DFT results

Task: estimate the ωB97M-V/SMD//B3LYP-D4 result for the sixth transition state in the aqueous cleavage of the Si-N bond of Si(OSiH3)(NH2)2-NHSiH3 (a cluster model of silicon oxynitride) by H3PO4 with H3O⁺ (3 further explicit waters, etchant at 1 mol/L, its parts already together, associative path; at this point: Si-O forms).
Answer: Wiberg bond order between the central Si and the leaving N 0.52, charge of the central Si in Knizia's intrinsic atomic orbital scheme 1.81 e, intrinsic atomic orbital (IAO) charge of the departing nitrogen -0.95 e and forming-bond Si–O Wiberg index 0.06

Task: estimate the HSE06 ΔSCF on HSE06+D3(BJ) geometries result for an O atom (bonded to 3 Hf at 2.02 to 2.07 Å; 5.0 Å from the defect's centre; 4.8 Å into the amorphous HfO2 from the other interface) at an O vacancy (charge 0; 4.2 Å into the amorphous HfO2 from the interface) in a stack of a-HfO2/1L-WS2 heterostructure (remark: atoms' shifts narrowly missed their lab check; one small model of the interface).
Answer: defect-induced shift in the O 1s binding energy of the same atom 0.02 eV

Q: What does r2SCAN with a full core hole give for an O atom (of a hydroxyl; neighbours Ga at 2.08 Å (which has 5 O), In at 2.18 Å (5 O), In at 2.38 Å (6 O); H at 0.989 Å; 0.99 Å from the defect) at interstitial H (charge +1; as a hydroxyl; nearest metals Ga at 2.4 Å, Zn at 2.5 Å, In at 2.6 Å, In at 2.8 Å and Zn at 3.4 Å) in amorphous In-Ga-Zn-O (In:Ga:Zn = 1:4:1) (remark: such values missed their lab check; a learned potential made the glass)?
A: The O K-edge onset energy relative to that of the same atom in the defect-free cell is 2.11 eV and the defect-induced shift of the same atom's O K-edge absorption centroid is 0.82 eV.

Task: estimate the LAK with a full core hole on r2SCAN geometries result for an O atom (of a hydroxyl; neighbours Ga at 1.93 Å (which has 5 O), Ga at 1.93 Å (4 O); H at 0.970 Å; 0.97 Å from the defect) at interstitial H (charge +1; as a hydroxyl; nearest metals Ga at 2.5 Å, Ga at 2.5 Å, Zn at 2.9 Å, In at 3.0 Å and In at 4.0 Å) in amorphous In-Ga-Zn-O (In:Ga:Zn = 1:2:1) (remark: such values missed their lab check; a learned potential made the glass; includes a lasting rearrangement of the glass).
Answer: O K-edge onset energy relative to that of the same atom in the defect-free cell 1.64 eV and defect-induced shift of the same atom's O K-edge absorption centroid 0.84 eV